DFT (r2SCAN) predicts that hexagonal TbH3 (remark: 4f moments left out) has a total magnetic moment per atom of 0.00 μ_B/atom. DFT (r2SCAN) predicts that Ru2CuSn [Pma2, No. 28] (remark: the magnetic order is undecided) has a total magnetic moment per atom of 0.01 μ_B/atom. DFT (r2SCAN) predicts that Sr2MnOS3 [P-1, No. 2] has a total magnetic moment per atom of 0.00 μ_B/atom. DFT (r2SCAN) gives Fe3SnSi [P-6m2, No. 187] a total magnetic moment per atom of 1.37 μ_B/atom. r²SCAN+U predicts that BiNi2ScO6 [Pmc21, No. 26] (remark: the magnetic order is undecided) has a total magnetic moment per atom of 0.20 μ_B/atom. DFT (r2SCAN) predicts that ordered Ga0.6Al0.4N [C2, No. 5] has a total magnetic moment per atom of 0.00 μ_B/atom. DFT (r2SCAN) gives SrP2Se6 [P1, No. 1] a total magnetic moment per atom of 0.00 μ_B/atom. r²SCAN+rVV10 predicts that AuSbO2 [Ama2, No. 40] has a total magnetic moment per atom of 0.00 μ_B/atom.